Calculated properties

Crystal & Symmetry & System & Theory & Remark & Formation energy E$_{f}$ [eV] \\
\hline
Fe$_{6}$Co$_{2}$PdNi$_{3}$ & P2/m & neutral antisite Ni on the Fe sublattice (next to 3 Co, 4 Fe, 3 Ni and 2 Pd), 24-site supercell, all Δμ = 0 relative to the elemental phases & PET-OMat-S (machine-learned potential) & - & -0.1 \\
TaNb$_{7}$AsP$_{7}$ & P2 & neutral Nb vacancy (site 1 of 5), 32-site supercell, all Δμ = 0 relative to the elemental phases & DFT (r2SCAN) & - & 4.7 \\
CrV$_{2}$WN$_{4}$ & P$\bar{6}$m2 & neutral vanadium vacancy, 32-site supercell, all Δμ = 0 relative to the elemental phases & r2SCAN+rVV10 & doubtful: the cells may be in different spin or electronic states, so their differences needn't come from the stated change & 2.2 \\
Sn$_{4}$As$_{3}$S & Cmmm & neutral antisite Sn on the As sublattice (site 1 of 2), 32-site supercell, all Δμ = 0 relative to the elemental phases & DFT-LDA & doubtful: it includes the strain energy of another functional's geometry & 0.6 \\
MgAuF5 & P-1 & neutral F vacancy (site 2 of 3), 28-atom cell, from the pure elements & DFT (r2SCAN) & doubtful: it includes the strain energy of another functional's geometry & 3.1 \\
La$_{2}$GeS$_{5}$ & Pbam & neutral S interstitial, 32-site supercell, all Δμ = 0 relative to the elemental phases & r2SCAN-L & doubtful: it includes the strain energy of another functional's geometry & 1.3 \\
Ba$_{3}$Ga$_{2}$ & P4/mbm & neutral Ba vacancy (15-fold site), 40-atom supercell, Ba-rich conditions & DFT (PBEsol) & - & 1.7 \\
alpha-cristobalite GeO2 & P41212 & neutral Ge vacancy, 24-atom cell, O-rich & optB86b-vdW & doubtful: it includes the strain energy of another functional's geometry & 6.0 \\
Y7Pt2Se2 & Imm2 & neutral Y vacancy (next to 2 Pt and 2 Se), 33-atom cell, from the pure elements & PET-OMat-S (machine-learned potential) & - & 2.1 \\
Pt$_{3}$Au & Pmmm & neutral Pt vacancy (next to 2 Au and 10 Pt), 32-atom supercell, Pt-rich conditions & r2SCAN+SOC & doubtful: it includes the strain energy of another functional's geometry & 0.8 \\
CaPS$_{3}$ & R$\bar{3}$ & neutral Ca interstitial, 40-site supercell, all Δμ = 0 relative to the elemental phases & r2SCAN+D3(BJ) & - & -1.0 \\
MgCd$_{3}$SeTe$_{3}$ & Amm2 & neutral Se vacancy, 32-site supercell, all Δμ = 0 relative to the elemental phases & r2SCAN+D3(BJ) & - & 3.1 \\
ZrTaIr$_{6}$ & P4/mmm & neutral antisite Zr on the Ir sublattice (site 1 of 2), 32-site supercell, all Δμ = 0 relative to the elemental phases & MS0 & doubtful: it includes the strain energy of another functional's geometry & 0.9 \\
Ga2AlSb3 & P63mc & neutral Ga vacancy (site 2 of 2), 36-atom cell, from the pure elements & DFT (PBEsol) & doubtful & 2.0 \\
rock-salt UAs & - & neutral U vacancy, 32-atom supercell, As-rich conditions & MACE-MPA-0 (machine-learned potential) & - & 0.9 \\
MnFeNi$_{14}$ & P4/mmm & neutral Ni vacancy (site 5 of 5), 32-site supercell, all Δμ = 0 relative to the elemental phases & SevenNet-l3i5 (machine-learned potential) & - & 1.3 \\
W$_{3}$MoC$_{2}$ & P2/m & neutral C vacancy (site 2 of 4), 36-site supercell, all Δμ = 0 relative to the elemental phases & DFT (PBEsol) & - & 0.8 \\
MgInBi & F-43m & neutral In-on-Mg antisite, 24-atom cell, from the pure elements & hybrid DFT (HSE06) & doubtful: it includes the strain energy of another functional's geometry & 0.8 \\
LaZnGa$_{3}$ & P$\bar{1}$ & neutral Ga vacancy (5-fold site), 30-site supercell, all Δμ = 0 relative to the elemental phases & DFT (PBEsol) & - & 1.1 \\
Ag$_{2}$SnGeTe$_{4}$ & Fmm2 & neutral Sn vacancy, 32-site supercell, all Δμ = 0 relative to the elemental phases & BEEF-vdW & doubtful: it includes the strain energy of another functional's geometry & 0.7 \\
TeSe2 & C2 & neutral Se vacancy, 24-atom cell, Te-rich & r2SCAN+D3(BJ) & - & 1.2 \\
CsMgBr3 & P63/mmc & neutral missing cesium atom (VCs), 30-atom cell, from the pure elements & hybrid DFT (HSE06) & doubtful: it includes the strain energy of another functional's geometry & 5.7 \\
Ca$_{3}$Mg$_{4}$La & P4/mmm & neutral antisite La on the Mg sublattice (next to 4 Ca and 4 La), 32-site supercell, all Δμ = 0 relative to the elemental phases & hybrid DFT (HSE06) & doubtful: it includes the strain energy of another functional's geometry & 0.5 \\
A15 V3Ge & Pm-3n & neutral Ge vacancy, 32-atom cell, V-rich & DFT (r2SCAN) & - & 3.5 \\
InAl$_{3}$P$_{4}$ & Pm & neutral interstitial H, 32-site supercell, all Δμ = 0 relative to the elemental phases & DFT (r2SCAN) & - & 1.8 \\
Y2Rh3Cu & R-3m & neutral Rh vacancy, 24-atom cell, from the pure elements & DFT (r2SCAN) & - & 2.3 \\
YRuZn$_{2}$ & I4/mmm & neutral Zn vacancy, 32-site supercell, all Δμ = 0 relative to the elemental phases & r2SCAN+rVV10 & - & 0.9 \\
Sc$_{7}$AlN$_{8}$ & P2/m & neutral Sc vacancy (site 1 of 5), 32-site supercell, all Δμ = 0 relative to the elemental phases & r2SCAN+rVV10 & doubtful: it includes the strain energy of another functional's geometry & 10.2 \\
MgMnAu$_{14}$ & P4/mmm & neutral antisite Mg on the Au sublattice (site 3 of 5), 32-site supercell, all Δμ = 0 relative to the elemental phases & DFT (r2SCAN) & - & -1.6 \\
Ti$_{4}$BN$_{2}$ & Cmcm & neutral B vacancy, 42-site supercell, all Δμ = 0 relative to the elemental phases & DFT (PBEsol) & - & 1.9 \\
Ba$_{2}$RhPdGa & P4/nmm & neutral antisite Pd on the Ga sublattice, 30-site supercell, all Δμ = 0 relative to the elemental phases & OFR2 & doubtful: it includes the strain energy of another functional's geometry & 1.6 \\
HgZn$_{5}$S$_{6}$ & P3m1 & neutral Zn vacancy (site 1 of 5), 36-site supercell, all Δμ = 0 relative to the elemental phases & PET-OMAD-S+D3(BJ) (machine-learned potential) & - & 4.1 \\